Calculated properties

| Crystal | Symmetry | Case | Functional | Remark | Result | measured |
|---|---|---|---|---|---|---|
| hexagonal Ag3In(11-20) | P-6m2 | 7.7 Å film | PET-MAD-S 1.6 (machine-learned potential) | - | γ_surf 0.73 J/m² | - |
| trigonal ordered Cd0.5Zn0.5S0.5Se0.5 | P3m1 | V_Se^0 defect (next to 4 Zn), 36-atom cell, from the pure elements | GGA-PBE | - | defect formation energy 3.32 eV | - |
| orthorhombic W2C(001) | Pbcn | 10.4 Å film | r²SCAN | - | mean density of states in a window of roughly ±0.2 eV centred on EF 0.583 states/eV per atom | - |
| rhombohedral ordered Ga0.4Al0.6As0.8Sb0.2 | R3m | - | MACE-MPA-0 (machine-learned potential) | - | elastic constant C44 27.04 GPa | - |
| tetragonal Pd5CdSe | P4/mmm | Pt_Pd defect (11-fold site), 20% Pt | BLYP | - | mean density of states in a window of roughly ±0.4 eV centred on EF 0.357 states/eV per atom | - |
| monoclinic ordered Cd0.25Hg0.75S0.125Se0.125Te0.75 | Pm | - | Stillinger-Weber (force field) | - | G_VRH 16.50 GPa; Young's modulus E in the Hill approximation 44.10 GPa; highest phonon frequency at q = 0 for the cell used in the calculation 324.8 cm-1; mixing energy relative to Cd8SSeTe6 and Hg8SSeTe6 in the Pmm2 structure -0.791 meV atom⁻¹; Poisson's ratio from the Hill-averaged bulk and shear moduli 0.337; longitudinal sound speed in the polycrystalline material 2.982 km s⁻¹ | - |
| hexagonal Ti3Co3GeSi2 | P-62m | - | PET-OMat-S (machine-learned potential) | - | B0 171 GPa | - |
| tetragonal HfO2(100) | P4_2/nmc | 7.1 Å film | GGA-PBE | - | calculated energy band gap 3.93 eV | bulk HfO2 (phase not stated): band gap = 5.8 eV |
| orthorhombic ordered Ge0.5Si0.5O2 | Cmmm | V_Ge^0 defect, 24-atom cell, from the pure elements | r²SCAN | doubtful: it includes the strain energy of another functional's geometry | defect formation energy 11.63 eV | - |
| tetragonal MoGeSi(110) | I4mm | 6.9 Å film | WC | - | work function 4.30 eV | - |
| Zr4CN3 | C2/m | (010) surface, 4.8 Å film | GGA-PBE | - | mean density of states in a window of roughly ±0.2 eV centred on EF 0.645 states/eV per atom | - |
| monoclinic ordered Ga0.2Al0.8As | Cm | V_As^0 defect (site 2 of 5), 30-atom cell | GGA-PBE | - | average nearest-neighbor outward relaxation at the defect site -0.253 Å; greatest distance moved by any host atom 0.353 Å | - |
| cubic VCo2Sn(110) | Fm-3m | 4.3 Å film | r²SCAN | doubtful | mean density of states in a window of roughly ±0.2 eV centred on EF 0.546 states/eV per atom; electron spin polarization in an energy window around EF 1.71 %; maximum local spin moment 1.644 Bohr magnetons | - |
| trigonal ordered HgS0.5Se0.5(11-20) | P3m1 | 8.5 Å film | LAK | - | electron affinity 4.59 eV | - |
| cubic GaN | - | H_i^0 defect, 32-atom cell, N-rich | GGA-PBEsol | doubtful | defect formation energy 2.66 eV | - |
| trigonal ordered Hg0.5Zn0.5S0.5Se0.5 | P3m1 | V_Hg^0 defect (next to 3 S and 1 Se), 32-atom cell, from the pure elements | PET-MAD-S 1.6+D3(BJ) (machine-learned potential) | - | defect formation energy 1.82 eV | - |
| monoclinic Ir2PdNiSiGe3 | Pm | - | GGA-PBEsol | - | mean density of states in a window of roughly ±0.4 eV centred on EF 0.272 states/eV per atom; mixing energy relative to Ir2PdNiSi4 and Ir2PdNiGe4 in the Pm structure -6.904 meV atom⁻¹ | - |
| monoclinic ordered NbW0.5Mo0.5S4 | Cm | nanosheet, 1 layer | optB88-vdW | - | mean density of states in a window of roughly ±0.2 eV centred on EF 0.483 states/eV per atom | - |
| monoclinic ordered InAlSe1.5Te1.5 | Pm | nanosheet, 2 layers | PBE+D3(BJ) | doubtful | work function 5.20 eV | - |
| hexagonal ScHfSi | P6_3/mmc | - | PET-OMAD-S (machine-learned potential) | - | cell volume per atom 18.0 Å3/atom | - |
| triclinic NbSeSBr2 | P-1 | - | PBE+D3(BJ) | without LO-TO splitting | top zone-centre optical mode 468 cm-1 | - |
| In2GaAlO6 | P-6m2 | Zn substituting for Ga, 1 in 4 | GGA-PBEsol | - | ΔE_sub 2.91 eV | - |
| triclinic ordered Sb2Se1.5Te1.5 | P-1 | Se_Te^0 defect (6-fold site), 30-atom cell | HSE06@PBE | doubtful: the step to a band edge, which was taken from another method's bands, may not hold here | calculated highest occupied to lowest unoccupied eigenvalue gap 0.000 eV | - |
| HfSnO4 | - | (010)-cut slab, about 7 Å thick ({100} on the underlying tetragonal axes) | HSE06@PBE | - | electron affinity 5.04 eV | - |
| SnSi3Ge4 | P-43m | neutral Sn vacancy, 32-atom cell | LAK | - | calculated highest occupied to lowest unoccupied eigenvalue gap 0.000 eV | - |
| zircon GdVO4(110) | - | 7.7 Å film | LAK | doubtful: it includes the strain energy of another functional's geometry | γ_surf 0.97 J/m² | - |
| trigonal Se | - | Li_i^0 defect, 27-atom cell, from the pure elements | SevenNet-l3i5+D3(BJ) (machine-learned potential) | - | defect formation energy -1.43 eV | - |
| MoSSe | P-3m1 | sheet, 2 layers | PBE+D3(BJ) | - | average nearest-neighbor distance ⟨dNN⟩ 2.446 Å; z_max − z_min of the atomic positions 9.540 Å; mean spacing of neighbouring layers 6.354 Å | - |
| rhombohedral ordered In0.6Ga0.4P0.8As0.2(11-20) | R3m | 6.2 Å film | GGA-PBE | - | average nearest-neighbor distance ⟨dNN⟩ 2.452 Å; film thickness measured between the outermost atomic centers 4.692 Å; separation of the closest pair of atoms 2.339 Å | - |
| monoclinic ordered Ni2Ge0.25Si0.75 | Pm | Ti_Ni defect (site 5 of 8), 1 in 16 | GGA-PBEsol | - | ΔE_sub 0.48 eV | - |
| galena (PbS) | - | In_Pb defect, 1 in 16 | GGA-PBE | - | calculated highest occupied to lowest unoccupied eigenvalue gap 0.000 eV | - |
| monoclinic MnPd4Zn | P2_1/m | - | GGA-PBE | not the ground state | mean density of states in a window of roughly ±0.4 eV centred on EF 0.439 states/eV per atom; electron spin polarization in an energy window around EF 3.72 %; maximum local spin moment 3.894 Bohr magnetons | - |